DFT results

compound; symmetry; theory; result
Ni8Ir2Ge; C2/m, No. 12; r2SCAN; "per-atom electron population of the occupied Ni(3d) states 8.8; band center ε_3d − EF of occupied Ni states -2.15 eV; per-atom electron population of the occupied Ir(5d) states 8.0; band center ε_5d − EF of occupied Ir states -3.75 eV; per-atom electron population of the occupied Ge(4s) states 1.5; band center ε_4s − EF of occupied Ge states -10.06 eV"
MgTa4Rh5; P4/mmm, No. 123; r2SCAN; "per-atom electron population of the occupied Ta(5d) states 3.8; band center ε_5d − EF of occupied Ta states -2.82 eV; per-atom electron population of the occupied Rh(4d) states 8.3; band center ε_4d − EF of occupied Rh states -3.12 eV"
ordered LaMg0.5Zn2.5; Cmcm, No. 63; r2SCAN; "per-atom electron population of the occupied La(5d) states 2.9; band center ε_5d − EF of occupied La states -1.59 eV; per-atom electron population of the occupied La(4f) states 0.1; band center ε_4f − EF of occupied La states -1.10 eV; per-atom electron population of the occupied Zn(3d) states 10; band center ε_3d − EF of occupied Zn states -7.22 eV"
ordered Hf1.5Zr0.5Ag; P4mm, No. 99; r2SCAN; "per-atom electron population of the occupied Hf(5d) states 3.1; band center ε_5d − EF of occupied Hf states -1.77 eV; per-atom electron population of the occupied Zr(4d) states 3.1; band center ε_4d − EF of occupied Zr states -1.61 eV; per-atom electron population of the occupied Ag(4d) states 9.7; band center ε_4d − EF of occupied Ag states -5.49 eV"